{"formula": "Ga₇AlAs₈", "sg": "#216", "case": "Re-for-Ga substitution (Re_Ga), ordered alloy, Wyckoff position 4a, coordinated by 4 As at an average distance of 2.46 Å", "xc": "r2SCAN", "distance from the Re atom to its nearest neighbour, As (charge +2) [Å]": 2.39, "displacement of the Re atom from the lattice site (charge +2) [Å]": 0.05, "distance from the Re atom to its nearest neighbour, As (charge +1) [Å]": 2.41, "displacement of the Re atom from the lattice site (charge +1) [Å]": 0.04, "distance from the Re atom to its nearest neighbour, As (charge 0) [Å]": 2.40, "displacement of the Re atom from the lattice site (charge 0) [Å]": 0.02}